Calculated properties

r2SCAN with HSE06 band edges gives Li_Zn in Ag2ZnIn2S5 (space group Cm) a unpaired electrons (charge 0) of 1 and a unpaired electrons (charge -1) of 0.00.
r2SCAN with HSE06 band edges predicts that Si_Be in BeSiAsP (space group Cc) (remark: further charges may be stable) has a unpaired electrons (charge +2) of 0.00, a unpaired electrons (charge +1) of 1 and a unpaired electrons (charge 0) of 0.00.
r2SCAN with HSE06 band edges gives V_B in Cu2InBSe4 (space group I-4) (remark: further charges may be stable) a unpaired electrons (charge -1) of 2, a unpaired electrons (charge -2) of 1 and a unpaired electrons (charge -3) of 0.00.
r2SCAN with HSE06 band edges predicts that interstitial S in TbSF (space group P4/nmm) has a unpaired electrons (charge +2) of 0.00, a unpaired electrons (charge +1) of 1 and a unpaired electrons (charge 0) of 0.00.